Simulation summary

At the r2SCAN meta-GGA level, an O atom (bonded to 1 In, 1 Ga and 2 Zn; 3.11 Å from the defect) at an O vacancy (charge 0; the missing O was bonded to 3 In; nearest metals In at 1.7 Å, In at 1.9 Å, In at 2.0 Å, Zn at 3.1 Å and Zn at 3.4 Å) in amorphous InGaZnO4 of low density (4.75 g/cm³) (remark: not checked against measurements; a learned potential made the glass; with the core hole its sign may differ) shows an initial-state chemical shift of the O 1s binding energy from its mean in the defect-free film of 0.62 eV and an initial-state O 1s core-level binding energy shift relative to the same atom in the defect-free structure of 0.17 eV.
At the r2SCAN meta-GGA level, an O atom (bonded to 1 In and 3 Zn; 3.15 Å from the defect) at an O vacancy holding one H (charge +1; as H on metal; the missing O was bonded to 2 In and 2 Zn; nearest metals In at 2.1 Å, Zn at 2.2 Å, In at 2.5 Å, Zn at 2.7 Å and Zn at 2.7 Å) in amorphous In-Zn mixed oxide with a molar In-to-Zn ratio of 1:3 (remark: not checked against measurements; a learned potential made the glass; without the cell's charged background, about 0.2 eV higher per unit of positive charge; with the core hole its sign may differ) shows an initial-state chemical shift of the O 1s binding energy from its mean in the defect-free film of -0.01 eV and an initial-state O 1s core-level binding energy shift relative to the same atom in the defect-free structure of 0.18 eV.
At the r2SCAN meta-GGA level, an O atom (bonded to 2 In and 2 Zn; 3.86 Å from the defect) at an O vacancy (charge 0; the missing O was bonded to 2 In and 1 Ga; nearest metals In at 2.0 Å, In at 2.4 Å, Ga at 2.6 Å, Zn at 3.1 Å and In at 3.8 Å) in a-InGaZnO (In:Ga:Zn = 1:1:2) (remark: not checked against measurements; a learned potential made the glass; with the core hole its sign may differ) shows an initial-state chemical shift of the O 1s binding energy from its mean in the defect-free film of -0.05 eV and an initial-state O 1s core-level binding energy shift relative to the same atom in the defect-free structure of -0.05 eV.
At the r2SCAN meta-GGA level, an O atom (bonded to 2 In and 1 Ga; 3.60 Å from the defect) at an O vacancy (charge +2; the missing O was bonded to 1 In and 2 Ga; nearest metals Ga at 2.3 Å, Ga at 2.3 Å, Ga at 2.6 Å, Ga at 2.8 Å and In at 3.1 Å) in amorphous In-Ga mixed oxide with a molar In-to-Ga ratio of 1:1 (remark: not checked against measurements; a learned potential made the glass; without the cell's charged background, about 0.2 eV higher per unit of positive charge; with the core hole its sign may differ) shows an initial-state chemical shift of the O 1s binding energy from its mean in the defect-free film of -0.05 eV and an initial-state O 1s core-level binding energy shift relative to the same atom in the defect-free structure of -0.09 eV.
According to r2SCAN meta-GGA, an O atom (bonded to 1 Ga and 2 Zn; 3.39 Å from the defect) at an O vacancy (charge 0; the missing O was bonded to 2 Ga and 1 Zn; nearest metals Ga at 1.4 Å, Ga at 1.6 Å, Zn at 1.7 Å, Zn at 3.3 Å and Zn at 3.4 Å) in amorphous Ga-Zn mixed oxide with a molar Ga-to-Zn ratio of 1:5 (remark: not checked against measurements; a learned potential made the glass; with the core hole its sign may differ) has an initial-state chemical shift of the O 1s binding energy from its mean in the defect-free film of -0.49 eV and an initial-state O 1s core-level binding energy shift relative to the same atom in the defect-free structure of 0.00 eV.
According to r2SCAN meta-GGA, an O atom (bonded to 2 In and 2 Zn; 3.98 Å from the defect) at an O vacancy holding two H (charge +2; as one H on metal and a hydroxyl; the missing O was bonded to 4 In; nearest metals In at 2.1 Å, In at 2.2 Å, In at 2.7 Å, In at 3.1 Å and In at 3.5 Å) in amorphous In-Zn mixed oxide with a molar In-to-Zn ratio of 2:1 (remark: not checked against measurements; a learned potential made the glass; without the cell's charged background, about 0.2 eV higher per unit of positive charge; with the core hole its sign may differ) has an initial-state chemical shift of the O 1s binding energy from its mean in the defect-free film of -0.28 eV and an initial-state O 1s core-level binding energy shift relative to the same atom in the defect-free structure of 0.00 eV.
At the r2SCAN meta-GGA level, an O atom (bonded to 1 In and 3 Zn; 3.41 Å from the defect) at an O vacancy holding two H (charge 0; as two H on metals; the missing O was bonded to 3 In and 1 Zn; nearest metals In at 2.0 Å, In at 2.5 Å, Zn at 2.5 Å, In at 2.7 Å and In at 2.8 Å) in a-InGaZnO (In:Ga:Zn = 5:1:3) (remark: not checked against measurements; a learned potential made the glass; includes a lasting rearrangement of the glass; with the core hole its sign may differ) shows an initial-state chemical shift of the O 1s binding energy from its mean in the defect-free film of 0.09 eV and an initial-state O 1s core-level binding energy shift relative to the same atom in the defect-free structure of 0.34 eV.
At the r2SCAN meta-GGA level, an O atom (bonded to 1 In, 1 Ga and 2 Zn; 3.60 Å from the defect) at interstitial H (charge +1; as a hydroxyl; nearest metals Zn at 2.5 Å, Zn at 2.5 Å, Zn at 2.6 Å, Zn at 2.7 Å and Ga at 3.2 Å) in amorphous In-Ga-Zn oxide (In:Ga:Zn = 1:1:4) (remark: not checked against measurements; a learned potential made the glass; without the cell's charged background, about 0.2 eV higher per unit of positive charge; with the core hole its sign may differ) shows an initial-state chemical shift of the O 1s binding energy from its mean in the defect-free film of 0.83 eV and an initial-state O 1s core-level binding energy shift relative to the same atom in the defect-free structure of 0.09 eV.
At the r2SCAN meta-GGA level, an O atom (bonded to 1 Ga and 3 Zn; 3.60 Å from the defect) at an O vacancy holding one H (charge +1; as H on metal; the missing O was bonded to 4 Zn; nearest metals Zn at 1.8 Å, Zn at 2.0 Å, Zn at 2.5 Å, Zn at 3.0 Å and Ga at 3.0 Å) in amorphous Ga-Zn mixed oxide with a molar Ga-to-Zn ratio of 1:2 (remark: not checked against measurements; a learned potential made the glass; without the cell's charged background, about 0.2 eV higher per unit of positive charge; with the core hole its sign may differ) shows an initial-state chemical shift of the O 1s binding energy from its mean in the defect-free film of 0.52 eV and an initial-state O 1s core-level binding energy shift relative to the same atom in the defect-free structure of 0.04 eV.
At the r2SCAN meta-GGA level, an O atom (bonded to 3 In and 1 Zn; 2.65 Å from the defect) at interstitial H (charge -1; as H on metal; nearest metals Zn at 1.6 Å, In at 1.9 Å, In at 2.4 Å, In at 3.1 Å and In at 3.2 Å) in a-InGaZnO (In:Ga:Zn = 4:2:3) (remark: not checked against measurements; a learned potential made the glass; usually not the lowest form at this charge; includes a lasting rearrangement of the glass; without the cell's charged background, about 0.2 eV higher per unit of positive charge; with the core hole its sign may differ) shows an initial-state chemical shift of the O 1s binding energy from its mean in the defect-free film of -0.20 eV and an initial-state O 1s core-level binding energy shift relative to the same atom in the defect-free structure of 0.04 eV.
At the r2SCAN meta-GGA level, an O atom (bonded to 3 In; 3.08 Å from the defect) at an O vacancy holding one H (charge -1; as H on metal; the missing O was bonded to 3 In; nearest metals In at 1.4 Å, In at 1.9 Å, In at 2.3 Å, In at 3.1 Å and In at 3.8 Å) in amorphous In2O3 (remark: not checked against measurements; a learned potential made the glass; metals trap two of the electrons, and in HSE06 such forms are almost never as stable as charge +1; without the cell's charged background, about 0.2 eV higher per unit of positive charge; with the core hole its sign may differ) shows an initial-state chemical shift of the O 1s binding energy from its mean in the defect-free film of -0.64 eV and an initial-state O 1s core-level binding energy shift relative to the same atom in the defect-free structure of -0.03 eV.
At the r2SCAN meta-GGA level, an O atom (of a hydroxyl; neighbours Ga at 1.95 Å (which has 3 O), In at 2.14 Å (6 O); H at 1.008 Å; 1.01 Å from the defect) at interstitial H (charge -1; as a hydroxyl; nearest metals Ga at 2.4 Å, In at 2.5 Å, Ga at 2.8 Å, Ga at 2.9 Å and In at 3.0 Å) in a-InGaZnO (In:Ga:Zn = 1:2:1) (remark: not checked against measurements; a learned potential made the glass; it may ionize in a larger cell; metals trap two of the electrons, and in HSE06 such forms are almost never as stable as charge +1; includes a lasting rearrangement of the glass; without the cell's charged background, about 0.2 eV higher per unit of positive charge; with the core hole its sign may differ) shows an initial-state chemical shift of the O 1s binding energy from its mean in the defect-free film of 0.41 eV and an initial-state O 1s core-level binding energy shift relative to the same atom in the defect-free structure of 1.05 eV.
According to r2SCAN meta-GGA, an O atom (bonded to 3 In and 1 Ga; 2.57 Å from the defect) at an O vacancy holding two H (charge +2; as one H on metal and a hydroxyl; the missing O was bonded to 4 In; nearest metals In at 2.0 Å, In at 2.3 Å, In at 2.4 Å, In at 2.7 Å and In at 3.6 Å) in a-InGaZnO (In:Ga:Zn = 2:1:1) (remark: not checked against measurements; a learned potential made the glass; without the cell's charged background, about 0.2 eV higher per unit of positive charge; with the core hole its sign may differ) has an initial-state chemical shift of the O 1s binding energy from its mean in the defect-free film of 0.71 eV and an initial-state O 1s core-level binding energy shift relative to the same atom in the defect-free structure of 0.63 eV.
According to r2SCAN meta-GGA, an O atom (bonded to 3 In and 1 Zn; 2.50 Å from the defect) at an O vacancy (charge 0; the missing O was bonded to 3 In and 1 Zn; nearest metals Zn at 1.9 Å, In at 2.0 Å, In at 2.1 Å, In at 2.3 Å and In at 3.7 Å) in amorphous In-Ga-Zn oxide (In:Ga:Zn = 4:1:1) (remark: not checked against measurements; a learned potential made the glass; it may ionize in a larger cell; with the core hole its sign may differ) has an initial-state chemical shift of the O 1s binding energy from its mean in the defect-free film of 0.22 eV and an initial-state O 1s core-level binding energy shift relative to the same atom in the defect-free structure of 0.38 eV.
According to r2SCAN meta-GGA, an O atom (bonded to 3 In and 1 Zn; 3.89 Å from the defect) at interstitial H (charge -1; as H on metal; nearest metals In at 1.8 Å, Zn at 1.9 Å, In at 2.5 Å, In at 2.8 Å and Zn at 2.8 Å) in amorphous In-Zn mixed oxide with a molar In-to-Zn ratio of 1:1 (remark: not checked against measurements; a learned potential made the glass; usually not the lowest form at this charge; without the cell's charged background, about 0.2 eV higher per unit of positive charge; with the core hole its sign may differ) has an initial-state chemical shift of the O 1s binding energy from its mean in the defect-free film of 0.42 eV and an initial-state O 1s core-level binding energy shift relative to the same atom in the defect-free structure of -0.12 eV.
According to r2SCAN meta-GGA, an O atom (bonded to 2 In and 1 Ga; 2.96 Å from the defect) at an O vacancy holding one H (charge -1; as H on metal; the missing O was bonded to 4 In; nearest metals In at 2.0 Å, In at 2.1 Å, In at 2.2 Å, In at 2.8 Å and Ga at 3.3 Å) in amorphous In-Ga mixed oxide with a molar In-to-Ga ratio of 1:2 (remark: not checked against measurements; a learned potential made the glass; metals trap two of the electrons, and in HSE06 such forms are almost never as stable as charge +1; without the cell's charged background, about 0.2 eV higher per unit of positive charge; with the core hole its sign may differ) has an initial-state chemical shift of the O 1s binding energy from its mean in the defect-free film of -0.38 eV and an initial-state O 1s core-level binding energy shift relative to the same atom in the defect-free structure of -0.39 eV.